{"compound": "an O vacancy near the interface of SiO2 on Si0.5Ge0.5(001) strained to Si", "system": "4.2 Å into the amorphous SiO2 from interface 1, at a site bonded to 2 Si", "method": "TASK", "remark": "one site in one model; shallow levels aren't counted", "sole stable charge state within the Si0.5Ge0.5 band gap [e]": 0.00}